Bi6AuBa2 in Fm-3m, no. 225 / r2SCAN+rVV10 / bulk modulus: 48 GPa
AuNiY2 in Amm2, no. 38, spin polarisation off / DFT-r2SCAN / bulk modulus: 87 GPa
NaGeTaO5 in C2/c, no. 15 / DFT-r2SCAN / bulk modulus: 91 GPa
RhW in Pmma, no. 51 / DFT-r2SCAN / bulk modulus: 314 GPa
In5NaSe4S4 in F-43m, no. 216 / r2SCAN+rVV10 / bulk modulus: 61 GPa
BiBaCs in P-62m, no. 189 / r2SCAN+rVV10 / bulk modulus: 18 GPa
Ag2TlNa3O6 in C2/m, no. 12 / r2SCAN+rVV10 / bulk modulus: 78 GPa
Tl4CsI5 in R-3m, no. 166 / r2SCAN+rVV10 / bulk modulus: 19 GPa